* ZB InAs, Li_{i} center, charge state +1: r²SCAN (remark: the host's gap nearly or wholly closes in this functional) Li–As bond-stretching force constant (4 nearest As neighbours) 1.1 eV/Å², Li–In bond-stretching force constant (6 nearest In neighbours) 0.8 eV/Å²